Simulation summary

rev-vdW-DF2 run on reaction Zr(C2H4)Cp2Cl* → ZrCp2Cl* + C2H4* on Al-terminated D023-ZrAl3(110) (remark: a lower path, on which other bonds change too, may exist; the barrier may be far too high, as the path may not begin at the reactant's lowest pose) finished: length of the breaking Zr-C bond in the transition state = 3.23 Å, abs(ν_imag) at the TS, rigid slab = 30 1/cm, net adsorbate charge at the transition state from Bader analysis = -1.20 e, ZPE correction to the forward barrier = -0.04 eV